r2SCAN with semicore states run on low-density non-crystalline InGaZnO4 (mass density 5.24 g/cm³), Ga atom (bonded to 4 O at 1.82 to 1.89 Å) (the lower in coupling of 2 such), defect-free, quenched sample 4 (remark: such values missed their lab check; a learned potential made the glass) finished: quadrupole coupling C_Q of ⁷¹Ga = 13.4 MHz